Calculations on rhombohedral InAl2BSb4(11-20) surface (space group R3m) (8.4-Å-thick slab) with DFT-LDA yield a mean distance to the nearest neighbour of 2.500 Å, a distance between the film's outermost nuclei of 7.413 Å and a shortest distance between two atoms of 2.220 Å.